Calculated properties

formula & symmetry & method & largest longitudinal piezoelectric strain coefficient [pC/N] & largest longitudinal piezoelectric stress coefficient [C/m²] & largest transverse coefficient e31,f of a clamped film [C/m²] & hydrostatic piezoelectric coefficient [pC/N] & least principal strain coefficient in a field along the polar axis [pC/N] & largest piezoelectric shear coefficient [pC/N] \\
\hline
monoclinic MgNiO$_7$P$_2$ & C2 & r2SCAN+U & 2.5 & 0.22 & 0.53 & 0.4 & -0.9 & 6.8 \\